DFT results

## monoclinic ZrO2 in P21/c, Ge_Zr–Sr_Zr
HSE results
remark: the host may rearrange around Ge_Zr–Sr_Zr(+1); a lower state of Ge_Zr–Sr_Zr(+1) may be missing; the host may rearrange around Sr_Zr(+2)
complex binding energy (energy cost of separating the pair) for Fermi level at the host's own trapped hole's level: 0.77 eV

## Hg(OH)F in P212121, (100) surface, ending in half a plane of Hg over H
r²SCAN results
shift of the outer Hg atoms toward the vacuum, relative to the slab midplane: -0.92 Å

## orthorhombic perovskite HfBaS3
r²SCAN results
nearest-neighbour bond length d(Hf–S): 2.52 Å
nearest-neighbour bond length d(Ba–S): 3.17 Å

## Sc2BaSi3O10 in P21/m, vanadium replacing Sc, in the growth that favours it most
r2SCAN with HSE06 band edges results
remark: further charges may be stable
defect formation energy at mid-gap: 0.46 eV

## ZrHfO4 in Pc, Mg_Hf–W_Hf, an ordered alloy
HSE results
complex binding energy (energy cost of separating the pair) for Fermi energy at mid-gap: 0.87 eV

## TiHfO4 in P2/c, O_i
HSE results
transition level (0/2+) above Ev: 0.97 eV
transition level (0/2+) below Ec: 3.86 eV
transition level (2−/0) above Ev: 2.31 eV
transition level (2−/0) below Ec: 2.52 eV

## Sn3Mn2O8 (110) in C2/m, O-terminated, with O and Mn beneath, from the bulk band edges
r2SCAN+U results
E_vac − E_VBM: 6.16 eV

## Be2SeS in I-42d, S vacancy
r2SCAN with HSE06 band edges results
remark: further charges may be stable
emission FWHM at 300 K for hole capture in charge state +1: 0.54 eV

## α-quartz SiO2 in P3221, As on Si's site next to interstitial H
HSE results
remark: As_Si–H_i(+2) is lower with its parts further apart; shallow levels aren't counted
highest stable charge state: 2 e

## brannerite-type V2MgO6, Mg_V
r2SCAN with HSE06 band edges results
number of unpaired electrons in the +3 charge state: 0.00
number of unpaired electrons in the +2 charge state: 1
number of unpaired electrons in the +1 charge state: 0.00
number of unpaired electrons in the 0 charge state: 1
number of unpaired electrons in the -1 charge state: 0.00
number of unpaired electrons in the -2 charge state: 1

## BiAu2Sr2 (010) in Cmmm, Sr-terminated, with Au beneath
r2SCAN+rVV10 results
electron work function: 2.60 eV

## CuAlSeS in Cc, (110) surface, ending in Cu over Se and Cu, from the bulk band edges
r²SCAN results
electron affinity (EA): 3.33 eV

## GaN, Al_Ga–C_Ga
HSE results
remark: shallow levels aren't counted
highest stable charge state: 2 e
lowest charge at which the defect is stable: 1 e

## pyrochlore Ta2Ca2O7
r²SCAN results
heat of formation: -3.31 eV atom⁻¹

## Ga2BiS4 in P4/nnc, Br_S
r2SCAN with HSE06 band edges results
remark: further charges may be stable
transition level (1−/1+) above Ev: 2.27 eV
transition level (1−/1+) below Ec: 1.02 eV

## CoSc2 (211) in I4/mcm, Co-terminated, with Sc beneath
r²SCAN results
shift of the outer Co atoms toward the vacuum, relative to the slab midplane: -1.75 Å